First-principles data

We ran vdW-DF on TaVO4(100) [Cmmm, no. 65] (13.1 Å thin film) (remark: doubtful: it includes the strain energy of another functional's geometry) and found that its γ_surf is 1.01 J m⁻².
When CdInAlO4(11-20) [R3m, no. 160] (6.6 Å thin film) is calculated with DFT (PBEsol), the γ_surf is 0.92 J m⁻².